Simulation summary

crystal; space group; theory; remark; electron effective mass [m_e]
Mg₂CdSn₂Te₅; R3m; DFT-r2SCAN; -; 0.59
Li₂HfCl₆; R3̄; optB88-vdW; doubtful; 3.14
MgZn₃O₂S₂; C2; DFT-r2SCAN; -; 0.22
CsSnCO₃F; P6̄m2; DFT (LDA); -; 0.55
SrSnHgO₂I₂; Cm; DFT-PBEsol; doubtful; 0.57
Ga₃SnCN₃; Pm; AM05; -; 0.14
Cs₂MgGeTe₄; I4̄2m; HISS; -; 0.47
HfSiS₄; I4₁/amd; BEEF-vdW; -; 0.35
Sr₃Lu₂O₅Te; P4/mmm; DFT-PBEsol; -; 0.34
CaZn₅Te₆; P3m1; DFT-PBEsol; -; 0.10
Ag₂GeS₃; Cc; DFT (LDA); -; 0.09
Ca2MgB2O6; C2/m; PBEsol+D3(BJ); -; 0.84